DFT results

Task: estimate the r2SCAN meta-GGA result for ordered Cu₃Ga₀.₇₅Al₀.₂₅ (space group P4/mmm, No. 123).
Answer: elastic shear modulus 47.1 GPa, E 128 GPa, Poisson ratio 0.36, mass per unit volume 8.55 g/cc, bulk modulus (K) 150 GPa and Ranganathan–Ostoja-Starzewski anisotropy index 3.6

Q: What does r2SCAN meta-GGA give for Ba₈IrPt₂ (space group C2/m, No. 12)?
A: The elastic shear modulus is 8.9 GPa, the E is 22.9 GPa, the Poisson ratio is 0.28, the mass per unit volume is 5.39 g/cc, the bulk modulus (K) is 17.1 GPa and the Ranganathan–Ostoja-Starzewski anisotropy index is 0.30.

Task: estimate the r2SCAN+rVV10 result for Zr3Te2 (space group I4/mmm).
Answer: elastic shear modulus 37.8 GPa, E 91.6 GPa, Poisson ratio 0.21, mass per unit volume 6.86 g/cc, bulk modulus (K) 41.9 GPa and Ranganathan–Ostoja-Starzewski anisotropy index 2.4

Q: What does r2SCAN meta-GGA give for Y₂NiPt₄Al₃ (space group P4̄m2, No. 115)?
A: The elastic shear modulus is 40.2 GPa, the E is 110 GPa, the Poisson ratio is 0.37, the mass per unit volume is 10.3 g/cc, the bulk modulus (K) is 145 GPa and the Ranganathan–Ostoja-Starzewski anisotropy index is 0.65.